B2NP (space group Pmn21, No. 31) by GGA-PBEsol -> transverse wave speed c_T in a polycrystalline solid 7.950 km s⁻¹, θ_D^el 1272 K
AlGa5N5As (space group P3m1, No. 156) by PBEsol+D3 -> volume 13.0 Å^3/atom
NbZrTa8 (space group P-1, No. 2) by MACE-MPA-0 (machine-learned potential) -> transverse wave speed c_T in a polycrystalline solid 1.291 km s⁻¹, θ_D^el 164.5 K
ZnSbI (space group Cmcm) by DFT-LDA -> volume 31.6 Å^3/atom
CdHg3SSeTe2 (space group Cm) by r²SCAN -> volume 31.4 Å^3/atom
YSF (space group Pnma, No. 62), -1% biaxial strain in the (001) plane by r²SCAN+D3(BJ) -> total (electronic + ionic) dielectric constant 11.0
Co2LuGdSi2 (space group Imma, No. 74) by HSE -> theoretical band gap 0.00 eV
HfScYMgO6 (space group R3, No. 146) by GGA-PBEsol -> C44 73.31 GPa, maximum phonon frequency at Γ (simulation cell) 660.5 cm^-1, energy of mixing ΔE_mix (reference states: MgY2HfO6 and MgSc2HfO6, both in space group R3) 15.54 meV per atom, ν_H 0.295, longitudinal wave velocity of the polycrystalline aggregate 6.452 km s⁻¹, transverse wave speed c_T in a polycrystalline solid 3.481 km s⁻¹
HgPdTl2Br6 (space group C2/m, No. 12), on the lattice of Tl2PdHgCl6 by r²SCAN -> total (electronic + ionic) dielectric constant 11.9
NbCu3Se2Te2 (space group Cmm2, No. 35) by r²SCAN -> calculated density 5.874 g cm⁻³, mean nearest-neighbour distance 2.486 Å, cell length a 8.135 Å, b 8.348 Å, lattice parameter c 5.800 Å, ⟨d_NN⟩ (Cu site, 4-fold coordination) 2.531 Å
Al3AsSb2 (space group I-4m2, No. 119), -3.6% biaxial strain in the (001) plane, other dimensions held by DD-RSH-CAM -> theoretical smallest valence-to-conduction band gap at the same k-point 1.591 eV
InAlBaSe2Te2 (space group Ama2, No. 40) by HSE (remark: doubtful: it includes the strain energy of another functional's geometry) -> energy of mixing ΔE_mix (reference states: BaAl2Se2Te2 and BaIn2Se2Te2, both in space group Cccm) 3.812 meV per atom
BiAg3Se4 (space group P-43m, No. 215) by GGA-PBEsol -> incompressibility 55 GPa
CaGa3 (space group Pm-3m) by PBEsol+D3(BJ) -> formation energy from the elements -0.40 eV/atom
CuPt2Mo (space group Pmmm, No. 47) by DFT-LDA (remark: doubtful: it includes the strain energy of another functional's geometry) -> formation energy from the elements -0.23 eV/atom
AuCs3Br2 (space group I4/mmm, No. 139) by r²SCAN -> formation energy from the elements -1.51 eV/atom
Ti3S2Se3Te (space group P3m1, No. 156) by r²SCAN+rVV10 -> volume 21.9 Å^3/atom
RuPt (space group Pmma), on the lattice of FePt by r²SCAN -> near-Fermi-level density of states (DOS, window half-width ≈ 0.4 eV) 1.357 states/eV per atom, maximum phonon frequency at Γ (simulation cell) 240.4 cm^-1
Cd2GeO4 (space group C2/m, No. 12) by r²SCAN -> lowest optical-branch frequency at the BZ center (negative for an imaginary mode) 74.47 cm^-1
CdHfO3 (space group R-3), +1.6% biaxial strain in the (10-10) plane by HSE -> theoretical smallest valence-to-conduction band gap at the same k-point 4.565 eV, energy relative to the unstrained structure 4.329 meV per atom, mean in-plane stress (negative in compression) 3.204 GPa
Pb2MgI6 (space group C2/m, No. 12), +3% uniaxial strain along [010], other dimensions held by PBEsol+D3(BJ) -> theoretical band gap 2.39 eV
AuPS2 (space group Cm, No. 8) by r²SCAN+D3(BJ) -> directional harmonic mean hole mass ⟨1/m_h*⟩⁻¹ 0.826 m_e
Co2Al2GaSi (space group Imma) by GGA-PBEsol (remark: without LO-TO splitting) -> highest Γ-point phonon frequency 400 cm^-1
NiCuNbMg (space group F-43m, No. 216) by DFT-LDA (remark: without LO-TO splitting) -> highest Γ-point phonon frequency 317 cm^-1
In2Ga2P3Sb (space group Cmm2) by r²SCAN -> average electron effective mass 0.07 m_e
ZnAgMgSr (space group R3m, No. 160) by r²SCAN+SOC -> near-Fermi-level density of states (DOS, window half-width ≈ 0.2 eV) 0.529 states/eV per atom, ⟨v_F⟩ 6.566 10⁵ m/s
AlTlHgSeTe3 (space group P1, No. 1) by r²SCAN -> theoretical band gap 0.70 eV
fergusonite NbLuO4 (space group C2/c, No. 15), +0.8% uniaxial strain along [100] by GGA-PBEsol (remark: without LO-TO splitting) -> highest Γ-point phonon frequency 795 cm^-1
VMo2W3 (space group P4/mmm) by r²SCAN+SOC -> volume 15.3 Å^3/atom
InMg5Si (space group P4/mmm, No. 123) by r²SCAN -> basal-plane resistivity due to electron-phonon scattering at 300 K 10.31 μΩ·cm, c-axis ρ_e-ph at 300 K 12.28 μΩ·cm, λ 0.372, mean free path of electrons at 300 K 13.74 nm
ScYF6 (space group Fm-3m, No. 225) by HSE -> volume 18.5 Å^3/atom
antifluorite K2O by TASK -> theoretical band gap 4.40 eV